| Crystal | Space group | System | Functional | Calculated widest gap near the Fermi level [eV] | Calculated gap between filled and empty levels [eV] |
|---|---|---|---|---|---|
| BiAuRb2 | Cmcm | - | LDA | 0.675 | 0.675 |
| Zr6CI12 | R-3 | iodine-site chlorine (Cl_I) (3-fold site), 1 in 24 | LDA | 1.036 | 0.199 |
| MgZn3S3Te | P3m1 | neutral Te-on-S antisite (site 3 of 6), 48-atom cell | SCAN0 | 2.418 | 2.418 |
| AgHS | C2/m | neutral sulfur vacancy (V_S), 24-atom cell | M06-2X | 4.970 | 4.970 |